Calculated properties

[DFT (PBEsol)] SrCd [Pm-3m]: density of states within about 0.2 eV of the Fermi level = 0.686 states/eV per atom, mean Fermi velocity = 5.816 10⁵ m/s
[DFT (PBEsol)] hcp Fe [P63/mmc], at 6 GPa: density of states within about 0.2 eV of the Fermi level = 1.147 states/eV per atom, mean Fermi velocity = 3.796 10⁵ m/s
[DFT (PBE)] La2FeAlO6 [Fm-3m]: density of states within about 0.2 eV of the Fermi level = 0.253 states/eV per atom, spin polarisation near the Fermi level = -1.59 %, largest spin moment on one atom = 3.918 μB
[DFT (PBEsol)] GeNiPtSi [Pmn2_1], biaxially strained by -1.2% in the (001) plane: density of states within about 0.2 eV of the Fermi level = 0.276 states/eV per atom, energy relative to the unstrained cell = 3.454 meV/atom, mean in-plane stress, positive in tension = -3.151 GPa
[DFT (PBEsol)] GePd3Si2Ti3 [P-62m], biaxially strained by -3.6% in the (0001) plane: density of states within about 0.2 eV of the Fermi level = 0.636 states/eV per atom, mean in-plane stress, positive in tension = -10.67 GPa
[DFT (PBEsol)] ordered In0.5Al0.5P [P-6m2] (remark: doubtful): density of states within about 0.2 eV of the Fermi level = 0.256 states/eV per atom
[r2SCAN meta-GGA] TaNb3N4 [R-3m], at 2.5 GPa: density of states within about 0.2 eV of the Fermi level = 0.435 states/eV per atom
[PBEsol+SOC] ZrTiSi2 [Pmmm]: density of states within about 0.2 eV of the Fermi level = 0.524 states/eV per atom, mean Fermi velocity = 4.401 10⁵ m/s
[r2SCAN meta-GGA] VCo2AlO6 [R3] (remark: doubtful): density of states within about 0.2 eV of the Fermi level = 0.390 states/eV per atom, spin polarisation near the Fermi level = 99.86 %
[TPSS] B4CoFe3 [Pm], uniaxial [010] strain of +3%: density of states within about 0.2 eV of the Fermi level = 0.625 states/eV per atom, spin polarisation near the Fermi level = -60.21 %, largest spin moment on one atom = 1.427 μB
[r2SCAN meta-GGA] CaLaO6Ta2 [Fm-3m]: density of states within about 0.2 eV of the Fermi level = 0.333 states/eV per atom
[DFT (PBE)] Cu3GaNi3Ta [Pmmm], uniaxial [100] strain of -0.8%: density of states within about 0.2 eV of the Fermi level = 1.020 states/eV per atom, energy relative to the unstrained cell = 0.210 meV/atom, uniaxial stress, positive in tension = -0.398 GPa
[DFT-LDA] CsLaS6Ti2 [P-6m2]: density of states within about 0.2 eV of the Fermi level = 0.289 states/eV per atom
[DFT (PBE)] Cu4NiPdSn2 [Pmm2], -3% biaxial (001) strain at constant perpendicular cell length: density of states within about 0.2 eV of the Fermi level = 0.359 states/eV per atom
[r2SCAN meta-GGA] C2N3Zr5 [C2/m], uniaxial [100] strain of +0.75%: density of states within about 0.2 eV of the Fermi level = 0.268 states/eV per atom, energy relative to the unstrained cell = 0.880 meV/atom, uniaxial stress, positive in tension = 3.150 GPa
[DFT (PBEsol)] BiMg3 [Pm-3m]: density of states within about 0.2 eV of the Fermi level = 0.376 states/eV per atom, mean Fermi velocity = 10.32 10⁵ m/s, shear modulus (Hill average) = 15.02 GPa, Young's modulus (Hill average) = 40.40 GPa, elastic constant C11 = 55.99 GPa, elastic constant C12 = 37.02 GPa